We ran LDA on a (100)-oriented surface of SrRuRhSi2 (I-4m2, tetragonal) (8.3 Å thin film) (remark: doubtful: it includes the strain energy of another functional's geometry) and found that its surface energy σ is 2.03 J/m^2. We ran PET-OMat-S (machine-learned potential) on a (10-10)-oriented surface of IrCo5 (P-62m, hexagonal) (7.5 Å thin film) and found that its surface energy σ is 2.49 J/m^2. When a (110)-oriented surface of RuPdP (F-43m, cubic) (7.8 Å thin film) is calculated with optB88-vdW, the surface energy σ is 1.71 J/m^2. When a (001)-oriented surface of TiGa2 (I41/amd, tetragonal) (6.0 Å thin film) is calculated with HSEsol (remark: doubtful: it includes the strain energy of another functional's geometry), the surface energy σ is 1.59 J/m^2. We ran PBEsol on a (100)-oriented surface of Al2BAs3 (I-4m2, tetragonal) (9.4 Å thin film) and found that its surface energy σ is 0.77 J/m^2. When a (100)-oriented surface of Zr5In (Cmmm, orthorhombic) (8.8 Å thin film) is calculated with r2SCAN, the surface energy σ is 1.62 J/m^2. When a (100)-oriented surface of YRh2Sn (I4/mmm, tetragonal) (4.5 Å thin film) is calculated with MACE-MPA-0 (machine-learned potential) (remark: doubtful), the surface energy σ is 0.86 J/m^2. When the (110) surface of Pt5Ag (P4/mmm) (7.8 Å film) is calculated with r2SCAN, the surface energy σ is 1.89 J/m^2. When a (11-20)-oriented surface of ordered GeS0.5Se0.25Te0.25 (R3m, rhombohedral) (7.8 Å thin film) is calculated with PBEsol, the surface energy σ is 0.27 J/m^2. We ran PBEsol on the (110) surface of W5Mo3 (P4/mmm) (4.4 Å film) and found that its surface energy σ is 3.26 J/m^2. When a (110)-oriented surface of CaY2Se4 (Imma, orthorhombic) (8.7 Å thin film) is calculated with r2SCAN+rVV10, the surface energy σ is 0.56 J/m^2. When a (010)-oriented surface of ordered InP0.5As0.5 (Cm, monoclinic) (6.3 Å thin film) is calculated with SevenNet-l3i5 (machine-learned potential), the surface energy σ is 0.52 J/m^2. When a (110)-oriented surface of WSnS3Se (Imm2, orthorhombic) (5.1 Å thin film) is calculated with PBEsol, the surface energy σ is 0.26 J/m^2. When a (001)-oriented surface of La2Sb (Pnma, orthorhombic) (21.0 Å thin film) is calculated with WC (remark: doubtful: it includes the strain energy of another functional's geometry), the surface energy σ is 1.00 J/m^2. We ran r2SCAN on a (010)-oriented surface of TiRuSi (Pnma, orthorhombic) (5.9 Å thin film) and found that its surface energy σ is 2.56 J/m^2. When the (110) surface of Sc3AuAl2 (P4/mmm) (12.0 Å film) is calculated with AM05 (remark: doubtful: it includes the strain energy of another functional's geometry), the surface energy σ is 1.49 J/m^2.